Calculations on a SnO/InSe heterobilayer with r2SCAN+rVV10 with HSE06 band edges yield a conduction-band edge of SnO above that of InSe of 1.87 eV.
Calculations on LaOCl on PbFI with r2SCAN+rVV10 with HSE06 band edges yield a conduction-band edge of LaOCl above that of PbFI of 2.06 eV.